Simulation summary

formula & space group & system & theory & result \\
\hline
double perovskite strontium aluminum niobate & - & +1.5% axial strain in the [111] direction & M08-HX & computed Eg (direct) 7.594 eV \\
TaAu & P4/nmm & -2.4% uniaxial strain along [100] & PET-OMAD-S (machine-learned potential) & lowest zone-center optical phonon frequency (negative if imaginary) 55.15 1/cm \\